crystal  space group  system  method  remark  result
ε-FeSi-type NiSi  -  substitutional rhodium on the nickel site (Rh(Ni)), 1 in every 16 substituted  r²SCAN  -  DOS within ~0.4 eV of E_F 0.316 states/eV per atom
TaNbCN  P63mc  neutral vacancy on the nitrogen sublattice (V(N)), calculated in a cell of 32 atoms  optB88-vdW  -  DOS within ~0.4 eV of E_F 0.317 states/eV per atom
Zr3CoAl3Sn2  P-62m  (10-10) facet, 6.0 Å thick  r²SCAN  -  maximum local spin moment 0.000 Bohr magnetons
YTaAl  P4/nmm  neutral tantalum antisite on the aluminum site (Ta(Al)), 24-atom supercell, referenced to the pure elements  r²SCAN  -  formation energy 2.2 eV
Cu2SiS3  Fdd2  I substituting for S (site 3 of 3), 1 in 12  r²SCAN  -  net magnetic moment of the simulation cell (spin only) 1 Bohr magnetons; maximum local spin moment 0.161 Bohr magnetons
AgNbS3  Cmcm  -  SG4  doubtful: it includes the strain energy of another functional's geometry  enthalpy of formation -0.7 eV atom⁻¹
Sr6LiMgPd6  C2/m  -  r2SCAN+SOC  -  DOS within ~0.4 eV of E_F 0.409 states/eV per atom
Fe3Ni5  R3m  (11-20) facet, 6.2 Å thick  N12  -  magnetization M 1.4 Bohr magnetons per atom
SrCa3Au2P2  Cm  -  HSE06  -  Debye temperature (elastic) 200.8 K
LaNb2Al4  I4/mmm  neutral lanthanum antisite on the niobium site (La(Nb)), 28-atom supercell, referenced to the pure elements  PET-OMat-S (machine-learned potential)  -  formation energy 1.6 eV
Dy2IrRu3Si4  C222  -  PET-OMat-S (machine-learned potential)  -  Debye temperature (elastic) 395.9 K
ZnInAsTe  R3m  (11-20) facet, 6.4 Å thick  HSE06  -  ionization potential (IP) 5.5 eV
TaAlSi  -  film with its surfaces parallel to the (0001) planes, thickness: approx. 11 Å  LDA  -  vacuum work function 4.2 eV
YbNi2Si2  I4/mmm  -  HSE06  -  DOS within ~0.2 eV of E_F 0.497 states/eV per atom
WTi2VC4  -  (11-20) film, about 8 Å thick, with Ta for the outermost Ti  r²SCAN  -  DOS within ~0.2 eV of E_F 0.429 states/eV per atom
TaNb2VN4  P-6m2  neutral tantalum antisite on the vanadium site (Ta(V)), calculated in a cell of 32 atoms  r²SCAN  -  average outward displacement of the defect's nearest neighbors 0.030 Å; largest displacement magnitude among host-lattice atoms 0.046 Å
Ba5Cr5O14  P-3m1  -  r2SCAN+rVV10  not the ground state  enthalpy of formation -2.8 eV atom⁻¹
Y2Cu6Al  P-3m1  substitutional scandium on the yttrium site (Sc(Y)), 1 in every 6 substituted  r2SCAN+SOC  -  substitution energy 0.1 eV
Sc2Ag3Ga2  Cmmm  (1 1 0) facet, 12.0 Å thick  r²SCAN  -  surface energy σ 1.2 J/m²
GaAl4P4As  I-4  substitutional silicon on the phosphorus site (Si(P)), 1 in every 16 substituted  r²SCAN  -  unit-cell edge length a 8.739 Å; lattice parameter c 5.521 Å; ⟨d_NN⟩ (dopant site, 4-fold coordination) 2.413 Å; volumetric strain based on volume per atom 0.669 %
Sr3Ga3N5  P-1  neutral N vacancy (site 2 of 5), 44-atom cell  r²SCAN  -  net magnetic moment of the simulation cell (spin only) 1 Bohr magnetons; maximum local spin moment 0.084 Bohr magnetons
RhZnSn  F-43m  neutral Rh-on-Zn antisite, 24-atom cell, from the pure elements  r²SCAN  -  formation energy 0.6 eV
FeRhPdZn  F-43m  -  HSE06  -  calculated bandgap 0.0 eV
Si2CGe  Cm  (0 1 0) facet, 8.3 Å thick  r²SCAN  -  surface energy σ 1.2 J/m²